DFT results

compound & space group & functional & remark & total energy minus that of the R32 configuration in which 88% of pairs are unlike [meV/atom] \\
\hline
NiTiO$_3$ & R3 & HSE & doubtful: it includes the strain energy of another functional's geometry & 16.09 \\